Computed values

We ran harmonic transition-state theory on r2SCAN+rVV10//rev-vdW-DF2 on the reaction ScCp2* + AlH(CH3)2Cl* → Sc(CH3)Cp2* + AlH(CH3)Cl* on Al/Sc-terminated Al3Sc(111) (remark: the same calculation in rev-vdW-DF2 missed its lab check on barriers; an adsorbate's ring lies on the surface, and has nearly left its metal; only an estimate, as no saddle converged) and found that its log10 of the backward rate constant in s⁻¹ (300 °C, per site at unit coverages) is 5.1.

When Ce on the In site (Ce$_\text{In}$) in cubic ordered In$_{0.25}$Al$_{0.75}$P (P$\bar{4}$3m) (an ordered alloy) is calculated with DD-RSH-CAM, the distance from the Ce atom to its nearest neighbour, P (charge +1) is 2.63 Å, the displacement of the Ce atom from the lattice site (charge +1) is 0.03 Å, the distance from the Ce atom to its nearest neighbour, P (charge 0) is 2.74 Å and the displacement of the Ce atom from the lattice site (charge 0) is 0.04 Å.

When a neutral S atom on Ge's site in (110) face of germanium capped with chlorine atoms (1.36 nm² cell) is calculated with RPBE//r2SCAN+rVV10 (remark: r2SCAN+rVV10 missed its lab check; includes the strain of a crowded layer), the segregation energy from the sixth atomic layer to the top atomic layer (negative if favourable) is -0.79 eV, the segregation energy from the sixth atomic layer to the third atomic layer (negative if favourable) is -0.75 eV and the segregation energy from the sixth atomic layer to the top atomic layer, with that site's Cl gone to the gas as ½ Cl2 (negative if favourable) is -0.79 eV.

When a shorted capacitor of tetragonal (P4mm) PbTiO3 (001) between RuO2-ended SrRuO3(001) electrodes (17 cation planes thick, ending in PbO, cubic perovskite SrRuO3 strained to fit the film, abrupt single-domain model, with La in place of all the outermost cations at its top interface, polarized away from the top interface, reached by spontaneous reversal from the opposite polarity) is calculated with r2SCAN+rVV10 (remark: the same calculation in HSE06 missed its lab check; sensitive to spin; carriers spilled into the film in r2SCAN+rVV10, so barriers and fields reflect a pinned band edge, not the interface), the electron barrier (interface that the polarization points away from) is 0.79 eV, the electron barrier (interface that the polarization points toward) is -0.05 eV, the hole barrier (interface that the polarization points away from) is 1.22 eV and the hole barrier (interface that the polarization points toward) is 2.06 eV.

When Ag on the Ga site (Ag$_\text{Ga}$) in CuAu-I ordered In$_{0.5}$Ga$_{0.5}$As (P$\bar{4}$m2) (net spin 0 μB at charge 0 and 1 μB at charge -1) is calculated with r²SCAN (remark: the spin is unsure; such energies were too low in their lab check), the vertical emission energy if radiative (electron capture at charge 0) is 0.17 eV, the vertical photoionization energy (electron release from charge -1) is 0.25 eV, the vertical emission energy if radiative (hole capture at charge -1) is 0.05 eV and the vertical photoionization energy (hole release from charge 0) is 0.13 eV.

We ran HSE06 ΔSCF on r2SCAN geometries on an O atom (neighbours In at 2.07 Å (which has 5 O), In at 2.19 Å (5 O), In at 2.24 Å (5 O), In at 2.46 Å (6 O); 2.88 Å from the defect) at an O vacancy holding one H (charge +1; as H on metal; the missing O was bonded to 4 In; nearest metals In at 2.2 Å, In at 2.3 Å, In at 2.3 Å, In at 2.6 Å and In at 3.9 Å) in glassy In$_2$O$_3$ (remark: not checked against measurements; a learned potential made the glass; without the cell's charged background, about 0.2 eV higher per unit of positive charge) and found that its core-level O 1s binding-energy shift (relative to its element's mean in the defect-free film) is 0.33 eV.

When an O atom (of a hydroxyl; neighbours Ga at 1.93 Å (which has 4 O), Zn at 2.00 Å (4 O), Ga at 2.29 Å (5 O); H at 0.968 Å; 0.97 Å from the defect) at interstitial H (charge +1; as a hydroxyl; nearest metals Ga at 2.5 Å, Zn at 2.5 Å, Ga at 2.7 Å, Ga at 3.4 Å and In at 3.4 Å) in amorphous InGaZnO4 (cooled at 270 K/ps) (1 eV broadening, energy scale calibrated to ZnO's measured peak) is calculated with r2SCAN with a full core hole (remark: such values missed their lab check; a learned potential made the glass), the onset of the O K-edge absorption (where the cross-section reaches 0.25 Mb) is 533.85 eV, the centroid of the O K-edge absorption (over 528 to 548 eV) is 539.47 eV, the peak energy of the O K-edge absorption (1st of 3 peaks) is 537.0 eV, the peak energy of the O K-edge absorption (2nd of 3 peaks) is 541.7 eV and the peak energy of the O K-edge absorption (3rd of 3 peaks) is 545.9 eV.

We ran transition-state theory on rev-vdW-DF2//r2SCAN+rVV10 on the reaction O-H* + InMe3 → O-InMe2* + CH4 (first ligand exchange) on α-quartz SiO$_2$(10$\bar{1}$0) hydroxylated with 7.6 vicinal silanols per square nanometre (1.31 nm² cell) (remark: r2SCAN+rVV10 missed its lab check on barriers) and found that its log10 of the rate of crossing the barrier in s⁻¹ (from the gas at 1 Torr, per free site, 100 °C) is 4.0, its log10 of the rate of crossing the barrier in s⁻¹ (from the gas at 1 Torr, per free site, 200 °C) is 3.0, its log10 of the rate of crossing the barrier in s⁻¹ (from the gas at 1 Torr, per free site, 300 °C) is 2.4, its log10 of the rate of crossing the barrier in s⁻¹ (from the gas at 1 Torr, per free site, 400 °C) is 2.0, its log10 of the rate constant of crossing the barrier in s⁻¹ (from the adsorbed state, 100 °C) is 9.6 and its log10 of the rate constant of crossing the barrier in s⁻¹ (from the adsorbed state, 200 °C) is 10.1.

When the reactant complex of the gas-phase protolysis IrCl3 + N2H4 → Ir(NH2NH)Cl2 + HCl (triplet) is calculated with ωB97X-D3(BJ), the H-Cl distance (bond that the reaction forms) is 2.83 Å and the H-Cl Mayer bond order (bond that the reaction forms) is 0.00.

We ran optB86b-vdW on r2SCAN geometries on dissolved Zn in RuSi (Pm-3m) (rich limits set by the pure elements or spontaneous vacancies, ignoring other compounds) (remark: the same calculation in r2SCAN missed its lab check; may not be converged with the cell's size; this route is in doubt) and found that its equilibrium activation energy of diffusion by Si vacancies, from its most stable site (Ru-rich) is 1.99 eV and its equilibrium activation energy of diffusion by Si vacancies, from its most stable site (Si-rich) is 2.59 eV.

When Sc on Al's site next to a vacancy of N in wurtzite AlN (P63mc) (charge -2, spin 1/2, about C1 symmetry, nucleus: N with 4 Al at 1.86 to 1.97 Å, 3.53 Å from the atom with the most spin) is calculated with r2SCAN on HSE06 geometries (remark: the sign means little, as η is near 1), the quadrupole coupling eQVzz/h of ¹⁴N is -0.23 MHz.

When ScCl$_2$(H$_2$O)–OSc(OH)$_2$(H$_2$O) in aqueous solution (before any attack on the bond shown by the dash) is calculated with ωB97M-V/SMD//B3LYP-D4, the Sc-O Wiberg bond order (bond to the leaving group) is 0.55, the intrinsic atomic orbital charge on the central Sc is 1.25 e, the intrinsic atomic orbital charge on the leaving O is -0.83 e, the HOMO energy is -10.514 eV and the LUMO energy (may be a diffuse state) is 0.409 eV.

When a Ga atom (neighbours O at 1.83, 1.83, 1.84 and 1.85 Å; nearest metal Ga at 2.79 Å; 3.03 Å from the defect) at interstitial H (charge +1; as a hydroxyl; nearest metals Ga at 2.4 Å, Ga at 2.5 Å, Ga at 2.9 Å, Ga at 3.0 Å and Ga at 3.0 Å) in a-GaZnO (Ga:Zn = 5:1) is calculated with r2SCAN ΔSCF (remark: not checked against measurements; a learned potential made the glass; without the cell's charged background, about 0.2 eV higher per unit of positive charge), the core-level Ga 2p binding-energy shift (relative to its element's mean in the defect-free film) is 0.19 eV.

When the etch step (*Si)3SiBr + H2O(g) → (*Si)3Si(OH) + HBr(g) (H2O replacing Br) on (111)-oriented silicon in which every top surface atom carries one Br atom (1.15 nm² cell) is calculated with HSE06-D3(BJ)//r2SCAN+rVV10 (remark: not checked against measurements), the adsorption energy before reaction (negative if bound) is -0.15 eV, the reaction energy (from the separated reactants to the separated products) is 0.27 eV, the reaction energy (from the separated reactants to the adsorbed products, before desorption) is -0.07 eV and the desorption energy of the gaseous product is 0.34 eV.

When O on S's site in stibnite Sb2S3 (Pnma) (on the 4c site with 3 Sb neighbours at a mean 2.63 Å) is calculated with r2SCAN+rVV10, the Bader charge of the O atom (defect charge 0) is -1.24 e and the Bader charge of the O atom (defect charge -2) is -1.25 e.

We ran rev-vdW-DF2 on an ordered monolayer of the carboxylic acid C11H5F17O2 (R-COOH → RCOO* + ½ H2, R = 1H,1H,2H,2H-perfluorodecyl) on bare NiAl(110) surface (2.89 molecules per nm², 1 per cell) (remark: not checked against measurements) and found that its reaction energy per molecule (from the uncoated surface and the gas, negative if favourable) is -2.16 eV, its reaction energy per area (from the uncoated surface and the gas, negative if favourable) is -6.2 eV/nm² and its work function of the uncoated surface is 4.92 eV.

When Mn replacing Co at the coincident-site interface formed by Si-terminated CoSi$_2$(111) and N-terminated WC-type TaN(0001) (one solute atom per 0.86 nm², matched at 7:12 surface cells, rotated by 10.9°, TaN strained by -2.2% and -2.2%) is calculated with PBEsol (remark: the same calculation in r2SCAN missed its lab check; an idealized interface, with no sites tried inside the TaN; a lower structure may exist; the clean interface may be only metastable; the conductor would break within itself first; the fracture surfaces are metastable), the Rice-Wang change in the work of separation per solute atom (negative if embrittling) (solute on the CoSi2 fracture surface) is 1.35 eV.

When an O atom (bonded to 1 In, 1 Ga and 1 Zn at 1.81 to 2.10 Å) in amorphous In-Ga-Zn oxide (In:Ga:Zn = 2:1:1) (defect-free, quenched sample 8) is calculated with r2SCAN with semicore states (remark: such values missed their lab check; a learned potential made the glass), the quadrupole coupling C_Q of ¹⁷O is 5.20 MHz.

We ran HSE06 on a Si dangling bond (backed by two O and one Si) with added CH3 near the interface of SiO2 on Si(001) (model 2) (0.9 Å into the amorphous SiO2 from interface 1) (remark: one site in one model; a nearby site is lower; a lower state of another sort isn't counted; the site was built around H, so may be tight; a lower structure may be missing; its depth differs with its charge; not checked against measurements) and found that its binding energy (positive if bound) relative to a free CH3 radical (charge 0 before and after) is 3.43 eV.

When a Ti–Ca defect pair (Ti$_\text{Ga}$–Ca$_\text{Ga}$) in monoclinic gallia (charge 0, on the Ga site with 6 O at 1.94 to 2.07 Å, atom: Ca with 6 O at 2.15 to 2.35 Å, part of the defect) is calculated with PBEsol ΔSCF on r2SCAN geometries (remark: such values missed their lab check, which had only other elements), the core-level Ca 2p binding-energy shift (relative to Ca on Ga's site at charge -1) is 0.56 eV.

We ran optB88-vdW//rev-vdW-DF2 on the reaction TiBr2* + H* → TiBr* + HBr* on Si/Ti-terminated C54-TiSi2(131) (axes a < b < c) (remark: the same calculation in rev-vdW-DF2 missed its lab check; no saddle, and the path may rise further) and found that its energy of the proposed path's top above the separately adsorbed reactants is 2.75 eV.

When CH3 on Se's site in free-standing monolayer 2H-MoSe2 is calculated with HSE06 (remark: the same atoms are lower as another defect; a lower bound, as the guest's own compounds aren't counted; not checked against measurements), the formation energy when neutral (Mo-rich, with C from graphite and H from H2 gas) is 1.72 eV and the formation energy when neutral (Se-rich, with C from graphite and H from H2 gas) is 2.87 eV.

When gaseous InC7H17O2 in the saturated vapor over solid In2(mmp)2(Me)4 (molecular crystal, space group P21/c, 2 formula units per primitive cell) is calculated with PBE0-D4//rev-vdW-DF2 (remark: the same calculation in rev-vdW-DF2 missed its lab check on differences between like compounds; melting and decomposition are ignored; this method overstates metal-organics' vapor pressures, on average over tenfold), the mole fraction (at the temperature where the vapor pressure is 1 Torr) is 4.6e-07.

We ran ωB97X-D3(BJ) on gaseous Ti(NH2)2Cl2 and found that its dipole moment is 3.65 D.

When a surface Hf atom (bonded to 4 O, and to O of the adsorbate; 0.9 Å below the adsorbate-free surface's top heavy atom) beside reacted Si(OEt)4 (split into C6H15O3Si (on Hf and O) and C2H5O (on Hf)) on bare (001) surface of monoclinic HfO$_2$ (coverage 0.95 per nm²) is calculated with HSE06 ΔSCF on r2SCAN+rVV10 geometries (remark: its lab check passed, but had no case like this; the surface is metastable, as it has a lower form; its calibration, in a metal, may not carry over; other products may be lower; less sure for a transition metal in a compound), the core-level Hf 4f7/2 binding energy (from the vacuum level of the adsorbate-free surface, calibrated to one measured line) is 22.34 eV.

When Cp2Ru on a clean Ni(111) surface (coverage 1.20 per nm², intact) is calculated with rev-vdW-DF2 (remark: the same calculation in r2SCAN+rVV10 missed its lab check; partly dissociated, with a bond stretched by over 18%; at best metastable, as a reacted form is lower in r2SCAN+rVV10), the adsorption energy (negative if bound) is -1.25 eV.

We ran BEEF-vdW on rev-vdW-DF2 geometries on an ordered monolayer of the aminosilane C14H16F17NSi (O-H* + R-SiMe2(NMe2) → O-SiMe2R* + HNMe2, R = 1H,1H,2H,2H-perfluorodecyl) on hydroxylated rutile SnO2(110), with 4.7 terminal OH and 4.7 bridging OH per nm² (2.33 molecules per nm², 1 per cell) (remark: this kind of calculation missed its lab check; sensitive to the slab's thickness; such changes were mostly too negative) and found that its change in work function on coating (the step in the vacuum level, with no band bending) is 0.50 eV.

When a-ZrO$_2$/a-SiO$_2$ interface with a nearby oxygen vacancy (0.6 Å into the amorphous ZrO2 from interface 2, at a site bonded to 1 Si + 2 Zr) is calculated with HSE06 (remark: one site in one model; includes a wider rearrangement of the stack; not converged with the cell's size; this method missed its lab check), the effective correlation energy U (charge -1) is 0.19 eV.

We ran HSE06 on r2SCAN geometries on P substituting for B at the B core of a 30° Shockley partial in cubic boron monoarsenide (F$\bar{4}$3m) (Burgers vector 1/6⟨112⟩, line along ⟨110⟩, glide plane (111), core structure: glide set, with its core atoms paired along the line, one defect per 13.5 Å of line) (remark: the same calculation in r2SCAN missed its lab check in Si; includes the potential of a charged line, which depends on the cell) and found that its binding energy to the dislocation (positive if they attract, Fermi level at mid-gap, charge +1 at the core and +2 in the bulk) is 1.72 eV, its binding energy to the dislocation (positive if they attract, charge +2) is 1.69 eV and its binding energy to the dislocation (positive if they attract, charge +1) is 1.81 eV.

We ran r2SCAN molecular dynamics on a primary knock-on indium atom in cubic indium(III) phosphide (F$\bar{4}$3m) (bonded to 4 P, 144-atom cell at 0 K, kicked along [0.27 -0.77 1], 48° from pointing at a bonded neighbour, on a line that passes 1.0 Å from the In atom 4.0 Å ahead, one trajectory after a recoil of 15.7 eV) and found that its potential energy over the perfect crystal's (at 837.73 fs) is 8.85 eV.

We ran DD-RSH-CAM on P on As's site in Al8SbAs7 (F-43m) (an ordered alloy, on the 24g site with 4 Al neighbours at a mean 2.47 Å) and found that its only stable charge is 0.00 e.

When the aqueous cleavage of the Si-Si bond of SiH2(SiH3)-SiH3 (a cluster model of silicon) by OH⁻ (1 further explicit water, etchant at 1 mol/L, associative path) is calculated with r2SCAN-D4/SMD//B3LYP-D4 (remark: this method missed its lab check; the vibrations don't confirm a saddle; with so few waters the barrier may be far off), the Gibbs energy barrier at 25 °C (largest rise from the reactants or any minimum reached first) is 32.4 kJ/mol and the log10 of the Eyring rate per bond in s⁻¹ (25 °C, 1 mol/L of etchant) is 7.1.